Compound & Case & Method & Remark & Adsorbate-modified work function [eV] \\
\hline
bare Ir(111) & intact adsorbed HfCp(NMe2)3, coverage 0.98 per nm² & r2SCAN on r2SCAN+rVV10 geometries & partly dissociated, with a bond stretched by over 18% & 3.72 \\